| formula | theory | remark | result |
|---|---|---|---|
| Dy2O3(110) (Ia-3)/Y2O3(110) (Ia-3) junction | r2SCAN+rVV10 | - | ideal work of separation 3.09 J/m2; shortest nearest-neighbour distance across the interface 2.24 Å; interface dipole potential step ΔV -0.10 eV |
| V3Rh on ZnTe(001) | r2SCAN with HSE06 band edges | this method failed its lab check | n-type barrier height 1.33 eV; p-type barrier height 0.63 eV |
| crystalline NbScC2 on an a-HfO2 substrate, with 2 interfacial O atoms per nm² | r2SCAN with HSE06 band edges | a learned potential made the glass; doubtful | p-type barrier height 4.397 eV |
| CuAu(101)/RuB2(210) | r2SCAN+rVV10 | - | ideal work of separation 2.64 J/m2; W_adh (upper limit 2 × metal surface energy) 2.64 J/m2; equilibrium wetting angle θeq 29 °; vertical distance across the interface 1.36 Å |
| Ge(110)–CoAl interface | DFT-r2SCAN | - | interface energy per unit area 1.41 J/m2 |
| diamond(001)–VSi2 interface | DFT-r2SCAN | - | interface energy per unit area 4.47 J/m2 |
| Os3Al on an a-SiO2 substrate | r2SCAN with HSE06 band edges | a learned potential made the glass; doubtful | p-type barrier height 4.996 eV |
| Au(111) on TiO2-ended BaTiO3(001) (cubic perovskite structure) | r2SCAN+rVV10 | - | vertical distance across the interface 2.76 Å |
| film of AgCd2GaS4(110) (Pmn2_1) on Zr3N4(100) (Pnma) | r2SCAN+rVV10 with HSE06 band edges | - | barrier height for holes going from AgCd2GaS4 to Zr3N4 -0.31 eV; barrier height for electrons going from Zr3N4 to AgCd2GaS4 -0.04 eV |
| a-La0.8Al0.2O1.29N0.14/GaN heterojunction | r2SCAN with hybrid band edges | a learned potential made the glass; this method failed a lab check: barrier for electrons | barrier height for electrons going from GaN to La0.8Al0.2O1.29N0.14 1.671 eV |
| CuAl(10-1) (C2/m)/ZnS(110) (F-43m) junction | r2SCAN+rVV10 | this method failed a lab check: work of separation | ideal work of separation 0.96 J/m2 |
| Cm ScAl3N4(010) [wurtzite (11-20)] on I-42d CaGeN2(100) | r2SCAN+rVV10 with HSE06 band edges | - | barrier height for holes going from ScAl3N4 to CaGeN2 -0.73 eV; barrier height for electrons going from CaGeN2 to ScAl3N4 0.30 eV |